## monoclinic HfO2, P_Hf, q = -1, P displaced from the lattice site after relaxation
HSE06 results
P–O distance (7th nearest O among the neighbors of P and of its original site): 2.81 Å
k_stretch(P–O) for the 7th closest O to P among those adjacent to it or to its initial site: -0.4 eV/Å²

## rutile SnO2 [P4_2/mnm], P_Sn, q = +1
HSE06 results
d_P–O (4 nearest O): 1.76 Å
radial force constant k_r between P and each of its 4 nearest O neighbours: 1.4 eV/Å²
distance from P to each of its 5th through 6th closest O neighbors: 1.80 Å
bond-stretching force constant k between P and its 5th through 6th closest O atoms: -1.5 eV/Å²